Computed values

crystal, space group, system, method, magnetization M [μB per atom]
CaMn₂P₂, I4/mmm, "AFM, alternating (100) planes", r²SCAN, 0.00
LaNiO₆Br, P312, at the lattice parameters of LaNiO₆I, HISS, 0.22